With r²SCAN, we obtain for H at the coincidence interface of Ru(0001) with N-terminated TiN(111) (one solute atom per 1.01 nm², matched at 16:13 surface cells, rotated by 13.9°, TiN strained by 0.3% and 0.3%) (remark: not checked against measurements; an idealized interface, with no sites tried inside the TiN) a segregation energy from an interstitial site in bulk Ru (negative if bound) (most stable site) of 0.03 eV.